Calculated properties

| Compound | Symmetry | Case | Method | Result | experimental value |
|---|---|---|---|---|---|
| KGaSnS$_4$ | I-4 | +0.75% biaxial strain in the (001) plane | CAM-B3LYP | theoretical bandgap 6.2 eV | unstrained KGaSnS4 (cubic, Pa-3): band gap = 2.1 eV |
| WSnMo2S8 | P-6m2 | - | r2SCAN+D3(BJ) | formation enthalpy -0.8 eV atom⁻¹ | - |